Crystal; Space group; Method; Remark; E_form [eV atom⁻¹]
Sn2GeSe6; P-31m; DFT-PBE; doubtful: it includes the strain energy of another functional's geometry; -0.25